formula, system, functional, remark, result
bcc W Σ5 (001) twist grain boundary containing Si, solute concentration at the boundary of 1 atom/1.00 nm², DFT (PBEsol), only its sign in r2SCAN was checked against measurements, "free-surface minus interface segregation energy per solute atom (Rice-Wang, negative = embrittling), with the most stable site on either fracture surface -1.31 eV"
Ti dopant at the coincident-lattice interphase boundary between Rh(111) and body-centred cubic Ta(110), "one solute atom per 0.75 nm², with Ta strained -0.4% and -2.4% to fit a 6:5 surface-cell match at 19.5° rotation", DFT (PBEsol), "the same calculation in r2SCAN missed its lab check; an idealized interface, with no sites tried inside the Ta; the conductor would break within itself first", "ΔW_sep per solute atom (Rice-Wang), solute on the Ta fracture surface, negative for embrittlement 3.11 eV"
Pd impurity at the Σ5 (210)[001] symmetric tilt grain boundary in face-centered cubic Rh, solute concentration at the boundary of 1 atom/0.81 nm², DFT (r2SCAN), only its sign was checked against measurements; the host has moments that may be an artifact, "free-surface minus interface segregation energy per solute atom (Rice-Wang, negative = embrittling), with the most stable site on either fracture surface -0.38 eV; ΔW_sep (solute at its lowest-energy fracture-surface site) -0.08 J/m²"
As-segregated Mo(001)/TiN(001) coincidence interface, "one impurity atom per 0.79 nm², near-coincidence match of 8:9 surface cells, in-plane rotation 45°, misfit accommodated by straining TiN -0.7% and -0.7%", DFT (PBEsol), "the same calculation in r2SCAN missed its lab check; an idealized interface, with no sites tried inside the TiN", "ΔW_sep per solute atom (Rice-Wang), solute on the Mo fracture surface, negative for embrittlement -1.31 eV"
As substituting for Si at the coincidence interface of tetragonal MoSi2(110) with N-terminated wurtzite AlN(000-1), "one solute atom per 0.71 nm², matched at 4:9 surface cells, rotated by 0.1°, AlN strained by -2.8% and -3.1%", DFT (PBEsol), "the same calculation in r2SCAN missed its lab check; an idealized interface, with no sites tried inside the AlN; the conductor would break within itself first; the fracture surfaces are metastable; includes a transfer of charge that parted faces wouldn't have", "Rice-Wang strengthening energy per solute atom (positive = strengthening, negative = embrittling), solute remaining on the AlN surface -3.62 eV"
bcc Mo Σ5 (001) twist grain boundary containing Sb, solute concentration at the boundary of 1 atom/0.99 nm², DFT (r2SCAN), only its sign was checked against measurements, "free-surface minus interface segregation energy per solute atom (Rice-Wang, negative = embrittling), with the most stable site on either fracture surface -2.88 eV; ΔW_sep (solute at its lowest-energy fracture-surface site) -0.46 J/m²"
H at the Σ9 (114)[1-10] symmetric tilt grain boundary in fcc Cu, one solute atom per 1.08 nm², DFT (r2SCAN), only its sign was checked against measurements, "free-surface minus interface segregation energy per solute atom (Rice-Wang, negative = embrittling), with the most stable site on either fracture surface -0.66 eV; ΔW_sep (solute at its lowest-energy fracture-surface site) -0.10 J/m²"
"Ag(P) Σ11 (113)/[1-10] symmetric tilt grain boundary, fcc Ag host with P at the boundary", solute concentration at the boundary of 1 atom/0.70 nm², DFT (PBEsol), only its sign in r2SCAN was checked against measurements, "free-surface minus interface segregation energy per solute atom (Rice-Wang, negative = embrittling), with the most stable site on either fracture surface -0.67 eV"
Co at the Mo(110)/β-Si3N4(0001) coincidence interface, "one impurity atom per 1.05 nm², near-coincidence match of 15:2 surface cells, in-plane rotation 19.5°, misfit accommodated by straining Si3N4 3.6% and 1.5%", RPBE, "the same calculation in r2SCAN missed its lab check; an idealized interface, with no sites tried inside the Si3N4; the fracture surfaces are metastable; the parted face has a broken bond, near which the guest sits; includes a transfer of charge that parted faces wouldn't have", "Rice-Wang strengthening energy per solute atom (positive = strengthening, negative = embrittling), solute remaining on the Si3N4 surface 0.13 eV"
tungsten segregated at the Ir(111)∥TiN(001) coincidence interface, "one impurity atom per 1.02 nm², near-coincidence match of 16:11 surface cells, in-plane rotation 4.3°, misfit accommodated by straining TiN 3.6% and 0.3%", RPBE, "the same calculation in r2SCAN missed its lab check; an idealized interface, with no sites tried inside the TiN", "Rice-Wang strengthening energy per solute atom (positive = strengthening, negative = embrittling), solute remaining on the TiN surface 6.22 eV"
S at the coincidence interface of Mo(110) with N-terminated WC-type TaN(0001), "one solute atom per 1.05 nm², matched at 15:14 surface cells, rotated by 0.4°, TaN strained by 1.4% and -0.7%", DFT (PBEsol), "the same calculation in r2SCAN missed its lab check; an idealized interface, with no sites tried inside the TaN; the fracture surfaces are metastable", "ΔW_sep per solute atom (Rice-Wang), solute on the Mo fracture surface, negative for embrittlement -4.17 eV"
substitutional Ti on the Cu sublattice at the Al-terminated θ-CuAl2(001)/TiN(001) coincidence interface, "one impurity atom per 0.72 nm², near-coincidence match of 1:4 surface cells, in-plane rotation 0°, misfit accommodated by straining TiN 0.3% and 0.3%", DFT (PBEsol), "the same calculation in r2SCAN missed its lab check; an idealized interface, with no sites tried inside the TiN; may depend strongly on the coverage", "Rice-Wang strengthening energy per solute atom (positive = strengthening, negative = embrittling), solute remaining on the TiN surface 2.82 eV"
S at the Cu(111)/β-Si3N4(0001) coincidence interface, "one impurity atom per 0.50 nm², near-coincidence match of 9:1 surface cells, in-plane rotation 0°, misfit accommodated by straining Si3N4 -0.3% and -0.3%", DFT (PBEsol), "the same calculation in r2SCAN missed its lab check; an idealized interface, with no sites tried inside the Si3N4; the conductor would break within itself first; the fracture surfaces are metastable; holds only for this coverage, as the guest rebuilds the face; includes a transfer of charge that parted faces wouldn't have", "Rice-Wang strengthening energy per solute atom (positive = strengthening, negative = embrittling), solute remaining on the Si3N4 surface -1.04 eV"
germanium at the coincidence-lattice interface of rhodium (111) with the titanium-terminated (111) face of TiN, "one impurity atom per 1.00 nm², near-coincidence match of 16:13 surface cells, in-plane rotation 13.9°, misfit accommodated by straining TiN -0.4% and -0.4%", RPBE, "the same calculation in r2SCAN missed its lab check; an idealized interface, with no sites tried inside the TiN; the conductor would break within itself first", "Rice-Wang strengthening energy per solute atom (positive = strengthening, negative = embrittling), solute remaining on the TiN surface -0.04 eV"
Ru in place of Sc at the Al3Sc(111)/2L graphene coincidence interface, "one solute atom in 0.87 nm², cells matched 3:16 at the surfaces, in-plane twist 30°, graphene strains 1.8% and 1.8%", r²SCAN+rVV10, "the same calculation in r2SCAN missed its lab check; an idealized interface, with no sites tried inside the graphene", "Rice-Wang strengthening energy per solute atom (positive = strengthening, negative = embrittling), solute remaining on the Al3Sc surface -0.02 eV; change in ideal work of separation per unit area on solute segregation, solute remaining on the Al3Sc surface 0.00 J/m²"
Mo at the coincidence interface of Ir(111) with Si-terminated 3C-SiC(111), "one solute atom per 0.77 nm², matched at 4:3 surface cells, rotated by 30°, SiC strained by 1.9% and 1.9%", RPBE, "the same calculation in r2SCAN missed its lab check; an idealized interface, with no sites tried inside the SiC; the conductor would break within itself first; includes a transfer of charge that parted faces wouldn't have", "Rice-Wang strengthening energy per solute atom (positive = strengthening, negative = embrittling), solute remaining on the SiC surface 2.41 eV"